Simulation summary

Q: What does DFT-PBEsol give for CdZnCaBa in F-43m, cubic?
A: The lowest Γ-point phonon frequency excluding acoustic modes (imaginary reported as negative) is 59.15 cm-1 and the electronic mean free path at T = 300 K is 4.103 nm.

Q: What does DFT-r2SCAN give for Ir$_2$CaC$_2$ in Fddd, orthorhombic?
A: The ρ is 10.65 g/cc, the average nearest-neighbour interatomic distance is 2.158 angstrom, the cell parameter a is 6.372 angstrom, the length of lattice vector b is 9.298 angstrom, the c lattice constant is 9.441 angstrom and the mean distance between the iridium site and the 4 closest atoms is 2.083 angstrom.

Q: What does GAM give for CdPdScBa in R3m, rhombohedral (remark: doubtful: it relaxed to a cell whose proportions differ from the given one's by over 8%)?
A: The near-Fermi-level density of states (DOS, window half-width ≈ 0.2 eV) is 1.108 states/eV per atom and the average band velocity magnitude at E$_F$ is 2.607 10⁵ m/s.

Q: What does DFT-r2SCAN give for NaCl-type LaP (remark: doubtful: the gap is so narrow that the bands may be crossed or inverted)?
A: The calculated electronic band gap is 0.10 eV.